DFT results

Within LDA, 2H-ZnS (-1.2% uniaxial strain along [11-20]) is found to have an energy relative to the unstrained cell of 0.817 meV/atom and a uniaxial stress, positive in tension of -1.165 GPa.
Within r²SCAN+rVV10, GeBi2Te4 (space group R-3m) (-2.4% uniaxial strain along [1-100]) is found to have an energy relative to the unstrained cell of 3.544 meV/atom and a uniaxial stress, positive in tension of -1.440 GPa.
SnSi5C6 (space group P3m1) (-1.6% biaxial strain in the (0001) plane) was studied in PBEsol, where its energy relative to the unstrained cell equals 9.785 meV/atom and its mean in-plane stress, positive in tension equals -8.899 GPa.
TaAgO3 (space group C2/m) (-0.8% biaxial strain in the (010) plane) was studied in r2SCAN, where its energy relative to the unstrained cell equals 1.103 meV/atom and its mean in-plane stress, positive in tension equals -1.557 GPa.